Simulation summary

crystal, method, remark, result
CH3C(O)2CC(C)O(ads) → CH3C(O)O(ads) + CC(C)O(ads) on Mo(110), harmonic transition-state theory on RPBE//rev-vdW-DF2, -, "log10(kf/s⁻¹) at 200 °C 7.7; log10(kf/s⁻¹) at 300 °C 8.7; log10(kf/s⁻¹) at 400 °C 9.4; log10 of the reverse rate constant in s⁻¹ at 300 °C, per site at unit coverages 7.3"
surface step CH2CHCCH2O* + O* → CHCHCCH2O* + OH* on the (10-11) face of ruthenium, harmonic transition-state theory on r²SCAN+rVV10//rev-vdW-DF2, the same calculation in rev-vdW-DF2 missed its lab check on barriers, "200 °C forward rate constant per site at unit coverages, log10(k/s⁻¹) 0.3; 300 °C forward rate constant per site at unit coverages, log10(k/s⁻¹) 2.6; 400 °C forward rate constant per site at unit coverages, log10(k/s⁻¹) 4.2; log10 of the reverse rate constant in s⁻¹ at 300 °C, per site at unit coverages 5.0"